First-principles data

At the ωB97M-V/C-PCM//B3LYP-D4 level, silicon-germanium bond oxidation by an aqueous etchant of H<sub>2</sub>O<sub>2</sub> plus NH<sub>3</sub> in the Si(GeH<sub>3</sub>)(OH)<sub>2</sub>-GeH<sub>3</sub> cluster used to model SiGe (3 additional explicit water molecules, 1 M preassociated etchant, stepwise oxidation) (remark: this method missed its lab check) shows a Gibbs energy of the reactant complex relative to the separated reactants (25 °C) of 16.5 kJ/mol, a Gibbs energy of the first transition state relative to the separated reactants (Si-O forms and H transfer, 25 °C) of 42.8 kJ/mol, a Gibbs energy of the intermediate relative to the separated reactants (adduct, 25 °C) of 25.5 kJ/mol, a Gibbs energy of the second transition state relative to the separated reactants (Ge-O forms, Si-Ge breaks, O-O breaks and H transfer, 25 °C) of 39.8 kJ/mol and a Gibbs energy of the product complex relative to the separated reactants (25 °C) of -439.1 kJ/mol.

According to PBE0-D3(BJ)/SMD//B3LYP-D4, the aqueous cleavage of the Si-N bond of SiH2(NH2)-NHSiH3 (a cluster model of hydrogen-rich nitride or polysilazane) by HF with H3O⁺ (3 further explicit waters, etchant at 1 mol/L, its parts already together, associative path) (remark: this method missed its lab check) has a Gibbs energy of the reactant complex relative to the separated reactants (25 °C) of -26.3 kJ/mol, a Gibbs energy of the first intermediate relative to the separated reactants (adduct, 25 °C) of -26.9 kJ/mol, a Gibbs energy of the second transition state relative to the separated reactants (4 H transfers, 25 °C) of -13.5 kJ/mol, a Gibbs energy of the second intermediate relative to the separated reactants (adduct, 25 °C) of -57.5 kJ/mol, a Gibbs energy of the third transition state relative to the separated reactants (Si-F forms and H transfer, 25 °C) of -31.6 kJ/mol and a Gibbs energy of the third intermediate relative to the separated reactants (adduct, 25 °C) of -68.7 kJ/mol.

At the PBE0-D3(BJ)/SMD//B3LYP-D4 level, HF attack with Si–N bond breaking at the Si(OH)<sub>2</sub>-NH site of a Si(OH)<sub>2</sub>NH(SiH<sub>2</sub>NH)<sub>3</sub> ring cluster representing silicon nitride in aqueous medium (3 extra explicit H2O, [etchant] = 1 M, associative pathway) (remark: this method missed its lab check) shows a Gibbs energy of the reactant complex relative to the separated reactants (25 °C) of 22.3 kJ/mol, a Gibbs energy of the first transition state relative to the separated reactants (Si-F forms, 25 °C) of 50.1 kJ/mol, a Gibbs energy of the first intermediate relative to the separated reactants (adduct, 25 °C) of 8.1 kJ/mol, a Gibbs energy of the second intermediate relative to the separated reactants (adduct, 25 °C) of 5.8 kJ/mol, a Gibbs energy of the second transition state relative to the separated reactants (Si-N breaks, 25 °C) of 16.1 kJ/mol and a Gibbs energy of the product complex relative to the separated reactants (25 °C) of -34.1 kJ/mol.

At the r²SCAN-D4/SMD//B3LYP-D4 level, the aqueous oxidation of the Si-H bond of Si(OH)F2-H by H2O2 (3 further explicit waters, etchant at 1 mol/L, multistep oxidation) (remark: this method missed its lab check) shows a Gibbs energy of the reactant complex relative to the separated reactants (25 °C) of 14.4 kJ/mol, a Gibbs energy of the intermediate relative to the separated reactants (adduct, 25 °C) of 27.7 kJ/mol, a Gibbs energy of the second transition state relative to the separated reactants (H-O forms, Si-H breaks, O-O breaks and H transfer, 25 °C) of 48.5 kJ/mol and a Gibbs energy of the product complex relative to the separated reactants (25 °C) of -442.9 kJ/mol.

At the ωB97M-V/C-PCM//B3LYP-D4 level, the hydrolytic cleavage of the Si-Si bond of Si(OH)<sub>3</sub>-SiH<sub>3</sub> in liquid water (cluster model for Si) (3 additional explicit water molecules, pure water, associative mechanism) (remark: this method missed its lab check) shows a Gibbs energy of the reactant complex relative to the separated reactants (25 °C) of 11.3 kJ/mol, a Gibbs energy of the first transition state relative to the separated reactants (Si-O forms, 25 °C) of 56.3 kJ/mol, a Gibbs energy of the first intermediate relative to the separated reactants (adduct, 25 °C) of 46.4 kJ/mol, a Gibbs energy of the second transition state relative to the separated reactants (Si-Si breaks and H transfer, 25 °C) of 103.9 kJ/mol, a Gibbs energy of the second intermediate relative to the separated reactants (with the bond broken and a new group on the center, 25 °C) of 79.6 kJ/mol and a Gibbs energy of the third transition state relative to the separated reactants (3 H transfers, 25 °C) of 81.3 kJ/mol.

At the ωB97M-V/SMD//B3LYP-D4 level, the aqueous cleavage of the Si-N bond of Si(SiH3)(NH2)2-NHSiH3 (a cluster model of silicon-rich nitride) by H3PO4 (3 extra explicit H2O, [etchant] = 1 M, associative pathway) (remark: this method missed its lab check) shows a Gibbs energy of the reactant complex relative to the separated reactants (25 °C) of -0.8 kJ/mol, a Gibbs energy of the first intermediate relative to the separated reactants (adduct, 25 °C) of -58.9 kJ/mol, a Gibbs energy of the second transition state relative to the separated reactants (2 H transfers, 25 °C) of -17.4 kJ/mol, a Gibbs energy of the second intermediate relative to the separated reactants (adduct, 25 °C) of -34.1 kJ/mol, a Gibbs energy of the third transition state relative to the separated reactants (3 H transfers, 25 °C) of 9.1 kJ/mol and a Gibbs energy of the third intermediate relative to the separated reactants (adduct, 25 °C) of -36.6 kJ/mol.

At the LC-ωPBE-D3(BJ)/SMD//B3LYP-D4 level, the breaking of the Mo-O bond in a cluster model of MoO<sub>3</sub>, MoO<sub>2</sub>(OH)-OMoO<sub>2</sub>OH, on reaction with F⁻ in the aqueous phase (3 additional explicit water molecules, 1 M etchant, pathway in which the metal first binds the incoming group) (remark: this method missed its lab check; includes the metal's uptake of water; the metal may hold too few waters; forms with a further bridge, which can be much lower, were left out) shows a Gibbs energy of the reactant complex relative to the separated reactants (25 °C) of -19.9 kJ/mol, a Gibbs energy of the first transition state relative to the separated reactants (Mo-F forms and H transfer, 25 °C) of -2.5 kJ/mol, a Gibbs energy of the intermediate relative to the separated reactants (with the bond whole and a new group other than water on the metal, 25 °C) of -26.7 kJ/mol and a Gibbs energy of the product complex relative to the separated reactants (25 °C) of -10.2 kJ/mol.

At the LC-ωPBE-D3(BJ)/SMD//B3LYP-D4 level, Si-Ge bond breaking by OH⁻(aq) in SiGe modeled as a SiH(GeH<sub>3</sub>)(OH)-GeH<sub>3</sub> cluster (3 extra explicit H2O, [etchant] = 1 M, associative pathway) (remark: this method missed its lab check) shows a Gibbs energy of the reactant complex relative to the separated reactants (25 °C) of -10.5 kJ/mol, a Gibbs energy of the first transition state relative to the separated reactants (Si-O forms and H transfer, 25 °C) of 44.9 kJ/mol, a Gibbs energy of the first intermediate relative to the separated reactants (adduct, 25 °C) of 13.9 kJ/mol, a Gibbs energy of the second transition state relative to the separated reactants (Si-Ge breaks, 25 °C) of 30.0 kJ/mol, a Gibbs energy of the second intermediate relative to the separated reactants (with the bond broken and a new group on the center, 25 °C) of -5.3 kJ/mol and a Gibbs energy of the third transition state relative to the separated reactants (H transfer, 25 °C) of 2.5 kJ/mol.

According to LC-ωPBE-D3(BJ)/SMD//B3LYP-D4, aqueous-phase In–O bond scission by OH⁻ in the indium silicate model cluster [In(OH)<sub>3</sub>-OSi(OH)<sub>3</sub>]⁻ (extra explicit H2O: 3, etchant: 1 mol/L, reaction type: hydrolysis) (remark: this method missed its lab check; continuum solvation is poor at so high a charge; includes the metal's uptake of water; the metal may hold too few waters; forms with a further bridge, which can be much lower, were left out) has a Gibbs energy of the reactant complex relative to the separated reactants (25 °C) of -2.6 kJ/mol, a Gibbs energy of the transition state relative to the separated reactants (In-O breaks, 25 °C) of 30.7 kJ/mol and a Gibbs energy of the product complex relative to the separated reactants (25 °C) of 18.1 kJ/mol.

At the DLPNO-CCSD(T)/CBS//B3LYP-D4 plus ωB97M-V/SMD solvation level, the hydrolytic cleavage by H<sub>3</sub>O⁺(aq) of the Si–O bond in Si(OH)<sub>3</sub>-OH (3 extra explicit H2O, [etchant] = 1 M, associative pathway) (remark: this method missed its lab check; probably too high, as the hydronium must stay beside the bond) shows a Gibbs energy of the reactant complex relative to the separated reactants (25 °C) of 33.2 kJ/mol, a Gibbs energy of the first transition state relative to the separated reactants (Si-O forms and H transfer, 25 °C) of 72.2 kJ/mol, a Gibbs energy of the intermediate relative to the separated reactants (adduct, 25 °C) of 64.7 kJ/mol, a Gibbs energy of the second transition state relative to the separated reactants (Si-O breaks and H transfer, 25 °C) of 71.3 kJ/mol and a Gibbs energy of the product complex relative to the separated reactants (25 °C) of 31.7 kJ/mol.

At the LC-ωPBE-D3(BJ)/SMD//B3LYP-D4 level, Si–N bond cleavage by aqueous HF2⁻ in the silicon nitride cluster model SiF3-NHSi(OH)3 (3 additional explicit water molecules, 1 M etchant, associative mechanism) (remark: this method missed its lab check) shows a Gibbs energy of the reactant complex relative to the separated reactants (25 °C) of 13.2 kJ/mol, a Gibbs energy of the first intermediate relative to the separated reactants (adduct, 25 °C) of -17.5 kJ/mol, a Gibbs energy of the second transition state relative to the separated reactants (H transfer, 25 °C) of 3.7 kJ/mol, a Gibbs energy of the second intermediate relative to the separated reactants (adduct, 25 °C) of -19.0 kJ/mol, a Gibbs energy of the third transition state relative to the separated reactants (Si-O forms, 25 °C) of -9.3 kJ/mol and a Gibbs energy of the third intermediate relative to the separated reactants (adduct, 25 °C) of -58.8 kJ/mol.

According to DLPNO-CCSD(T)/CBS//B3LYP-D4 plus ωB97M-V/SMD solvation, water-induced Ge–Si bond scission in aqueous Ge(SiH<sub>3</sub>)(OH)<sub>2</sub>-SiH<sub>3</sub> (a molecular model of SiGe) (3 additional explicit water molecules, pure water, associative mechanism) (remark: this method missed its lab check) has a Gibbs energy of the reactant complex relative to the separated reactants (25 °C) of 11.1 kJ/mol, a Gibbs energy of the first intermediate relative to the separated reactants (adduct, 25 °C) of 120.4 kJ/mol, a Gibbs energy of the second transition state relative to the separated reactants (Ge-Si breaks, 25 °C) of 174.9 kJ/mol, a Gibbs energy of the second intermediate relative to the separated reactants (with the bond broken and a new group on the center, 25 °C) of 164.6 kJ/mol and a Gibbs energy of the product complex relative to the separated reactants (25 °C) of -6.9 kJ/mol.

According to r²SCAN-D4/SMD//B3LYP-D4, the HF-aided reaction of Si(NHSiH<sub>3</sub>)<sub>2</sub>(OH)-NHSiH<sub>3</sub> (SiN cluster model) with liquid water to break the Si-N bond (3 extra explicit H2O, [etchant] = 1 M, associative pathway) (remark: this method missed its lab check) has a Gibbs energy of the reactant complex relative to the separated reactants (25 °C) of 15.5 kJ/mol, a Gibbs energy of the first transition state relative to the separated reactants (Si-O forms, 25 °C) of 60.5 kJ/mol, a Gibbs energy of the intermediate relative to the separated reactants (adduct, 25 °C) of 43.6 kJ/mol and a Gibbs energy of the product complex relative to the separated reactants (25 °C) of -31.4 kJ/mol.

According to r²SCAN-D4/SMD//B3LYP-D4, hydrolytic cleavage of the silicon–oxygen bond of the SiO<sub>2</sub> model compound Si(OSiH<sub>3</sub>)<sub>2</sub>(OH)-OSiH<sub>3</sub> facilitated by aqueous HF (3 extra explicit H2O, [etchant] = 1 M, associative pathway) (remark: this method missed its lab check) has a Gibbs energy of the reactant complex relative to the separated reactants (25 °C) of 22.1 kJ/mol, a Gibbs energy of the first transition state relative to the separated reactants (Si-O forms, 25 °C) of 60.6 kJ/mol, a Gibbs energy of the intermediate relative to the separated reactants (adduct, 25 °C) of 55.7 kJ/mol, a Gibbs energy of the second transition state relative to the separated reactants (Si-O breaks and 2 H transfers, 25 °C) of 75.7 kJ/mol and a Gibbs energy of the product complex relative to the separated reactants (25 °C) of 32.8 kJ/mol.

According to r²SCAN-D4/SMD//B3LYP-D4, the aqueous Sc(OH)F(H<sub>2</sub>O)-OSc(OH)<sub>2</sub>(H<sub>2</sub>O) + HF reaction (Sc–O cleavage, Sc<sub>2</sub>O<sub>3</sub> cluster model) (3 additional explicit water molecules, 1 M etchant, pathway in which the metal first binds the incoming group) (remark: this method missed its lab check; includes the metal's uptake of water; the metal may hold too few waters; forms with a further bridge, which can be much lower, were left out) has a Gibbs energy of the reactant complex relative to the separated reactants (25 °C) of -76.6 kJ/mol, a Gibbs energy of the first transition state relative to the separated reactants (Sc-F forms, 25 °C) of -40.0 kJ/mol, a Gibbs energy of the intermediate relative to the separated reactants (with the bond whole and a new group other than water on the metal, 25 °C) of -102.0 kJ/mol, a Gibbs energy of the second transition state relative to the separated reactants (Sc-O breaks, 25 °C) of -61.1 kJ/mol and a Gibbs energy of the product complex relative to the separated reactants (25 °C) of -91.5 kJ/mol.

According to r²SCAN-D4/SMD//B3LYP-D4, Si-H bond oxidation by ClO⁻ in water (Si cluster model SiH(SiH<sub>3</sub>)<sub>2</sub>-H) (3 extra explicit H2O, [etchant] = 1 M, multistep oxidation pathway) (remark: this method missed its lab check) has a Gibbs energy of the reactant complex relative to the separated reactants (25 °C) of 39.4 kJ/mol, a Gibbs energy of the first transition state relative to the separated reactants (Si-O forms, 25 °C) of 48.6 kJ/mol, a Gibbs energy of the intermediate relative to the separated reactants (adduct, 25 °C) of 44.6 kJ/mol, a Gibbs energy of the second transition state relative to the separated reactants (H-O forms, Si-H breaks and O-Cl breaks, 25 °C) of 51.4 kJ/mol and a Gibbs energy of the product complex relative to the separated reactants (25 °C) of -357.3 kJ/mol.

According to LC-ωPBE-D3(BJ)/SMD//B3LYP-D4, the aqueous In(OH)<sub>2</sub>(H<sub>2</sub>O)-NHIn(OH)<sub>2</sub>(H<sub>2</sub>O) + HCl reaction (In–N cleavage, InN cluster model) (3 additional explicit water molecules, 1 M preassociated etchant, incoming ligand binds to the metal first) (remark: this method missed its lab check; includes the metal's uptake of water; the metal may hold too few waters; forms with a further bridge, which can be much lower, were left out) has a Gibbs energy of the reactant complex relative to the separated reactants (25 °C) of -77.5 kJ/mol, a Gibbs energy of the intermediate relative to the separated reactants (with the bond whole and a new group other than water on the metal, 25 °C) of -94.4 kJ/mol, a Gibbs energy of the second transition state relative to the separated reactants (In-N breaks, 25 °C) of -34.3 kJ/mol and a Gibbs energy of the product complex relative to the separated reactants (25 °C) of -90.5 kJ/mol.

At the r²SCAN-D4/SMD//B3LYP-D4 level, the aqueous cleavage of the W-O bond of WO2(OH)-OWO2OH (a cluster model of WO3) by Cl⁻ (3 further explicit waters, etchant at 1 mol/L, a path on which the metal first binds the new group) (remark: this method missed its lab check; includes the metal's uptake of water; the metal may hold too few waters; forms with a further bridge, which can be much lower, were left out) shows a Gibbs energy of the reactant complex relative to the separated reactants (25 °C) of -35.9 kJ/mol, a Gibbs energy of the first transition state relative to the separated reactants (W-Cl forms, 25 °C) of -16.8 kJ/mol, a Gibbs energy of the first intermediate relative to the separated reactants (with the bond whole and a new group other than water on the metal, 25 °C) of -43.1 kJ/mol, a Gibbs energy of the second transition state relative to the separated reactants (H transfer, 25 °C) of -15.9 kJ/mol, a Gibbs energy of the second intermediate relative to the separated reactants (with the bond whole and a new group other than water on the metal, 25 °C) of -12.7 kJ/mol and a Gibbs energy of the third transition state relative to the separated reactants (W-O breaks, 25 °C) of -5.0 kJ/mol.

At the r²SCAN-D4/SMD//B3LYP-D4 level, the cleavage of the Si–H bond in the Si(GeH<sub>3</sub>)<sub>2</sub>F–H cluster model of SiGe by OH⁻ in aqueous solution (3 extra explicit H2O, [etchant] = 1 M, associative pathway) (remark: this method missed its lab check) shows a Gibbs energy of the reactant complex relative to the separated reactants (25 °C) of 37.3 kJ/mol, a Gibbs energy of the intermediate relative to the separated reactants (adduct, 25 °C) of -24.0 kJ/mol, a Gibbs energy of the second transition state relative to the separated reactants (Si-H breaks and 2 H transfers, 25 °C) of 18.1 kJ/mol and a Gibbs energy of the product complex relative to the separated reactants (25 °C) of -100.2 kJ/mol.

At the ωB97M-V/SMD//B3LYP-D4 level, the aqueous cleavage of the Si-O bond of Si(CH(CH3)2)(OH)2-OSiH3 (a cluster model of a low-k film or a silane's monolayer) by F⁻ (3 extra explicit H2O, [etchant] = 1 M, associative pathway) (remark: this method missed its lab check) shows a Gibbs energy of the reactant complex relative to the separated reactants (25 °C) of 20.8 kJ/mol, a Gibbs energy of the first transition state relative to the separated reactants (Si-F forms, 25 °C) of 51.5 kJ/mol, a Gibbs energy of the intermediate relative to the separated reactants (adduct, 25 °C) of 48.4 kJ/mol, a Gibbs energy of the second transition state relative to the separated reactants (Si-O breaks, 25 °C) of 70.5 kJ/mol and a Gibbs energy of the product complex relative to the separated reactants (25 °C) of 37.8 kJ/mol.

At the LC-ωPBE-D3(BJ)/SMD//B3LYP-D4 level, the aqueous cleavage of the B-O bond of B(OH)2-OSi(OH)3 (a cluster model of borosilicate glass) by NH2OH (by its O) (3 extra explicit H2O, [etchant] = 1 M, associative pathway) (remark: this method missed its lab check) shows a Gibbs energy of the reactant complex relative to the separated reactants (25 °C) of 16.2 kJ/mol, a Gibbs energy of the first transition state relative to the separated reactants (B-O forms, 25 °C) of 39.8 kJ/mol, a Gibbs energy of the first intermediate relative to the separated reactants (adduct, 25 °C) of 0.1 kJ/mol, a Gibbs energy of the second transition state relative to the separated reactants (H transfer, 25 °C) of 46.2 kJ/mol, a Gibbs energy of the second intermediate relative to the separated reactants (adduct, 25 °C) of 47.3 kJ/mol and a Gibbs energy of the third transition state relative to the separated reactants (B-O breaks, 25 °C) of 52.3 kJ/mol.

According to LC-ωPBE-D3(BJ)/SMD//B3LYP-D4, the oxidation of the Ge–Sn bond in the GeSn cluster model GeH<sub>3</sub>-SnH<sub>3</sub> by H<sub>2</sub>O<sub>2</sub> in aqueous solution (one-step oxidation, [etchant] = 1 M, 3 extra explicit H2O) (remark: this method missed its lab check) has a Gibbs energy of the reactant complex relative to the separated reactants (25 °C) of 26.7 kJ/mol, a Gibbs energy of the transition state relative to the separated reactants (Ge-O forms, Sn-O forms, Ge-Sn breaks and O-O breaks, 25 °C) of 180.2 kJ/mol and a Gibbs energy of the product complex relative to the separated reactants (25 °C) of -316.2 kJ/mol.

According to r²SCAN-D4/SMD//B3LYP-D4, the aqueous cleavage of the Si-O bond of Si(OH)2F-OSiH3 (a cluster model of SiO2) by water (helped by F⁻) (3 further explicit waters, etchant at 1 mol/L, associative path) (remark: this method missed its lab check) has a Gibbs energy of the reactant complex relative to the separated reactants (25 °C) of -8.4 kJ/mol, a Gibbs energy of the first transition state relative to the separated reactants (Si-O forms, 25 °C) of 25.8 kJ/mol, a Gibbs energy of the first intermediate relative to the separated reactants (adduct, 25 °C) of 22.4 kJ/mol, a Gibbs energy of the second intermediate relative to the separated reactants (adduct, 25 °C) of 30.4 kJ/mol, a Gibbs energy of the third transition state relative to the separated reactants (Si-O breaks and H transfer, 25 °C) of 34.2 kJ/mol and a Gibbs energy of the product complex relative to the separated reactants (25 °C) of 1.7 kJ/mol.

At the ωB97M-V/SMD//B3LYP-D4 level, the aqueous cleavage of the Ga-As bond of GaCl2(H2O)-AsH2 (a cluster model of GaAs) by HF (3 further explicit waters, etchant at 1 mol/L, a path on which the metal first binds the new group) (remark: this method missed its lab check; includes the metal's uptake of water; the metal may hold too few waters) shows a Gibbs energy of the reactant complex relative to the separated reactants (25 °C) of 6.6 kJ/mol, a Gibbs energy of the first transition state relative to the separated reactants (Ga-F forms and H transfer, 25 °C) of 28.1 kJ/mol, a Gibbs energy of the first intermediate relative to the separated reactants (with the bond whole and a new group other than water on the metal, 25 °C) of 3.7 kJ/mol, a Gibbs energy of the second transition state relative to the separated reactants (H transfer, 25 °C) of 50.1 kJ/mol, a Gibbs energy of the second intermediate relative to the separated reactants (with the bond whole and a new group other than water on the metal, 25 °C) of 9.1 kJ/mol and a Gibbs energy of the product complex relative to the separated reactants (25 °C) of -9.9 kJ/mol.

According to r²SCAN-D4/SMD//B3LYP-D4, germanium-silicon bond oxidation by an aqueous etchant of H<sub>2</sub>O<sub>2</sub> plus NH<sub>3</sub> in the GeH<sub>2</sub>(SiH<sub>3</sub>)-SiH<sub>3</sub> cluster used to model SiGe (3 additional explicit water molecules, 1 M preassociated etchant, stepwise oxidation) (remark: this method missed its lab check) has a Gibbs energy of the reactant complex relative to the separated reactants (25 °C) of 29.3 kJ/mol, a Gibbs energy of the first transition state relative to the separated reactants (Si-O forms, 25 °C) of 52.9 kJ/mol, a Gibbs energy of the first intermediate relative to the separated reactants (with the bond whole, 25 °C) of 42.3 kJ/mol, a Gibbs energy of the second transition state relative to the separated reactants (Ge-Si breaks, 25 °C) of 65.7 kJ/mol, a Gibbs energy of the second intermediate relative to the separated reactants (with the bond broken and nothing in its place, 25 °C) of 51.8 kJ/mol and a Gibbs energy of the product complex relative to the separated reactants (25 °C) of -388.4 kJ/mol.

At the ωB97M-V/SMD//B3LYP-D4 level, aqueous-phase Si–H scission of SiH<sub>2</sub>F-H by the OH⁻ ion (3 extra explicit H2O, [etchant] = 1 M, associative pathway) (remark: this method missed its lab check) shows a Gibbs energy of the reactant complex relative to the separated reactants (25 °C) of 32.8 kJ/mol, a Gibbs energy of the intermediate relative to the separated reactants (adduct, 25 °C) of -21.5 kJ/mol, a Gibbs energy of the second transition state relative to the separated reactants (Si-H breaks and 2 H transfers, 25 °C) of 37.5 kJ/mol and a Gibbs energy of the product complex relative to the separated reactants (25 °C) of -101.6 kJ/mol.

At the LC-ωPBE-D3(BJ)/SMD//B3LYP-D4 level, the aqueous Si(OSiH<sub>3</sub>)<sub>2</sub>(OH)-OSiH<sub>3</sub> + H<sub>2</sub>SO<sub>4</sub> reaction (Si–O cleavage, SiO<sub>2</sub> cluster model) (microsolvated by 3 additional H2O, c(preassociated etchant) = 1 mol/L, associative path) (remark: this method missed its lab check) shows a Gibbs energy of the reactant complex relative to the separated reactants (25 °C) of 26.3 kJ/mol, a Gibbs energy of the first transition state relative to the separated reactants (Si-O forms and H transfer, 25 °C) of 66.7 kJ/mol, a Gibbs energy of the intermediate relative to the separated reactants (adduct, 25 °C) of 67.7 kJ/mol and a Gibbs energy of the product complex relative to the separated reactants (25 °C) of 43.2 kJ/mol.

At the DLPNO-CCSD(T)/CBS//B3LYP-D4 plus ωB97M-V/SMD solvation level, the aqueous cleavage of the Si-N bond of SiF3-N(SiH3)2 (a cluster model of silicon nitride) by HF2⁻ (3 further explicit waters, etchant at 1 mol/L, associative path) (remark: this method missed its lab check) shows a Gibbs energy of the reactant complex relative to the separated reactants (25 °C) of 30.2 kJ/mol, a Gibbs energy of the first intermediate relative to the separated reactants (adduct, 25 °C) of -18.3 kJ/mol, a Gibbs energy of the second transition state relative to the separated reactants (Si-F forms and H transfer, 25 °C) of 14.3 kJ/mol, a Gibbs energy of the second intermediate relative to the separated reactants (adduct, 25 °C) of 2.3 kJ/mol, a Gibbs energy of the third transition state relative to the separated reactants (2 H transfers, 25 °C) of 13.1 kJ/mol and a Gibbs energy of the third intermediate relative to the separated reactants (adduct, 25 °C) of -61.4 kJ/mol.

At the DLPNO-CCSD(T)/CBS//B3LYP-D4 plus ωB97M-V/SMD solvation level, the aqueous cleavage of the Si-O bond of Si(NH2)2(OH)-OSiH3 (a cluster model of silicon oxynitride) by HF (3 further explicit waters, etchant at 1 mol/L, associative path) (remark: this method missed its lab check) shows a Gibbs energy of the reactant complex relative to the separated reactants (25 °C) of 3.5 kJ/mol, a Gibbs energy of the first transition state relative to the separated reactants (Si-O forms, 25 °C) of 33.8 kJ/mol, a Gibbs energy of the first intermediate relative to the separated reactants (adduct, 25 °C) of 5.1 kJ/mol, a Gibbs energy of the second transition state relative to the separated reactants (2 H transfers, 25 °C) of 22.9 kJ/mol, a Gibbs energy of the second intermediate relative to the separated reactants (adduct, 25 °C) of -1.2 kJ/mol and a Gibbs energy of the third transition state relative to the separated reactants (3 H transfers, 25 °C) of 24.3 kJ/mol.

According to LC-ωPBE-D3(BJ)/SMD//B3LYP-D4, hydrolytic cleavage of the silicon–oxygen bond of the SiO<sub>2</sub> model compound Si(OSiH<sub>3</sub>)<sub>2</sub>Cl-OSiH<sub>3</sub> facilitated by aqueous H<sub>3</sub>PO<sub>4</sub> (3 extra explicit H2O, [etchant] = 1 M, associative pathway) (remark: this method missed its lab check) has a Gibbs energy of the reactant complex relative to the separated reactants (25 °C) of 29.0 kJ/mol, a Gibbs energy of the first transition state relative to the separated reactants (Si-O forms, 25 °C) of 51.9 kJ/mol, a Gibbs energy of the second transition state relative to the separated reactants (H transfer, 25 °C) of 76.4 kJ/mol, a Gibbs energy of the second intermediate relative to the separated reactants (adduct, 25 °C) of 61.0 kJ/mol, a Gibbs energy of the third intermediate relative to the separated reactants (adduct, 25 °C) of 54.0 kJ/mol and a Gibbs energy of the product complex relative to the separated reactants (25 °C) of 38.9 kJ/mol.

According to ωB97M-V/C-PCM//B3LYP-D4, the aqueous cleavage of the P-O bond of PO(OH)2-OPO(OH)2 (a cluster model of phosphosilicate glass) by HF with H3O⁺ (microsolvated by 3 additional H2O, c(preassociated etchant) = 1 mol/L, associative path) (remark: this method missed its lab check) has a Gibbs energy of the reactant complex relative to the separated reactants (25 °C) of -7.8 kJ/mol, a Gibbs energy of the first transition state relative to the separated reactants (P-F forms and 3 H transfers, 25 °C) of 75.8 kJ/mol, a Gibbs energy of the first intermediate relative to the separated reactants (adduct, 25 °C) of 62.9 kJ/mol, a Gibbs energy of the second intermediate relative to the separated reactants (adduct, 25 °C) of 23.2 kJ/mol, a Gibbs energy of the third transition state relative to the separated reactants (P-O breaks and H transfer, 25 °C) of 29.3 kJ/mol and a Gibbs energy of the product complex relative to the separated reactants (25 °C) of -19.8 kJ/mol.

According to LC-ωPBE-D3(BJ)/SMD//B3LYP-D4, the aqueous WO<sub>2</sub>(OH)-OWO<sub>2</sub>OH + HCl reaction (W–O cleavage, WO<sub>3</sub> cluster model) (3 additional explicit water molecules, 1 M preassociated etchant, incoming ligand binds to the metal first) (remark: this method missed its lab check; includes the metal's uptake of water; the metal may hold too few waters; forms with a further bridge, which can be much lower, were left out) has a Gibbs energy of the reactant complex relative to the separated reactants (25 °C) of -23.7 kJ/mol, a Gibbs energy of the first transition state relative to the separated reactants (W-Cl forms, 25 °C) of -19.0 kJ/mol, a Gibbs energy of the first intermediate relative to the separated reactants (with the bond whole and a new group other than water on the metal, 25 °C) of -37.2 kJ/mol, a Gibbs energy of the second transition state relative to the separated reactants (H transfer, 25 °C) of 1.1 kJ/mol, a Gibbs energy of the second intermediate relative to the separated reactants (with the bond whole and a new group other than water on the metal, 25 °C) of -13.7 kJ/mol and a Gibbs energy of the product complex relative to the separated reactants (25 °C) of 16.8 kJ/mol.